NaCaIrH₆ (sodium calcium iridium hydride) (P4/nmm), -0.8% biaxial strain in the (001) plane | MS-B86bl | calculated Eg: 3.68 eV
InCuFe₂S₄ (indium copper iron sulfide) (I-42m), +0.75% biaxial strain in the (001) plane | PBEsol | relative change in the (001) interplanar spacing: -1.121 %
Cd6HgS3Te4 (R3m) | PET-MAD-S 1.6 (machine-learned potential) | c44: 12.17 GPa | polycrystalline Poisson's ratio ν (Hill average): 0.359 | longitudinal wave velocity of the polycrystalline aggregate: 3.319 km s⁻¹ | vt (polycrystal): 1.555 km s⁻¹ | Debye characteristic temperature from elastic data: 166.4 K
SnGe2SiSe8 (P-4) | MS-PBEl (remark: doubtful: it relaxed to a cell whose proportions differ from the given one's by over 8%) | formation energy from the elements: -0.31 eV atom⁻¹
CaHfCl6 (R-3) | PET-OMat-S (machine-learned potential) | bulk modulus K: 13 GPa
YNi2Mg3 (P6/mmm) | optB86b-vdW | calculated Eg: 0.00 eV
MnInAsSe (R3m) | HSE06 (remark: not the ground state) | net spin moment: 1.25 μ_B/atom
CuAu-ordered CuGaS₂ | PBEsol | bulk modulus K: 89 GPa; vs measured: CuGaS2 (chalcopyrite, I-42d): bulk modulus 94 GPa